Calculated properties

HSE06 predicts that AuCs2Br (R-3m) has a formation energy from the elements of -1.11 eV atom⁻¹.
LDA gives Pt2Ru4NbTa (I4/mmm) (remark: doubtful: it includes the strain energy of another functional's geometry) a formation energy from the elements of -0.43 eV atom⁻¹.
HSE06 gives ZnInScSe3 (Cmcm) a formation energy from the elements of -1.15 eV atom⁻¹.
r2SCAN gives Bi3Zn2Ba4P (Cm) a formation energy from the elements of -0.95 eV atom⁻¹.
LDA gives GaAg2BSeS3 (P1) a formation energy from the elements of -0.44 eV atom⁻¹.
HSE06+D3(BJ) gives PtSnS3Se (Cm) a formation energy from the elements of -0.53 eV atom⁻¹.
HSE06 predicts that NbTiSb (I4mm) has a formation energy from the elements of -0.43 eV atom⁻¹.
PBEsol gives LiPS (P2_1/m) a formation energy from the elements of -0.66 eV atom⁻¹.
SevenNet-l3i5 (machine-learned potential) predicts that AlInRb2S4 (P2/m) has a formation energy from the elements of -0.99 eV atom⁻¹.
BEEF-vdW gives Mg3PCl3 (Pm) a formation energy from the elements of -1.46 eV atom⁻¹.
PBEsol gives BaAuAl6 (P4/mmm) a formation energy from the elements of -0.33 eV atom⁻¹.
PET-OMat-S (machine-learned potential) predicts that CaCoRuGe2 (I-4m2) has a formation energy from the elements of -0.47 eV atom⁻¹.